Calculated properties

With HSE, we obtain for V_O near the a-Al2O3/bixbyite-In2O3(001) interface (d = 1.1 Å from interface 2 into a-Al2O3, first shell 3 Al / 1 In) (remark: one site in one model; one charge is only metastable; a nearby site is lower; a lower state of another sort isn't counted; not converged with the cell's size; a charge may be bound only by the small cell; a lower structure may be missing; this method missed its lab check) a +2/+1 transition level above the VBM of bixbyite In2O3 of 4.31 eV, a transition level below conduction band of bixbyite In2O3 (+2/+1) of -1.71 eV, a thermodynamic charge-state transition energy (+2/+1) measured from the valence band top of amorphous Al2O3 of 3.89 eV and a CTL (+2/+1) depth below the a-Al2O3 CBM of 1.54 eV.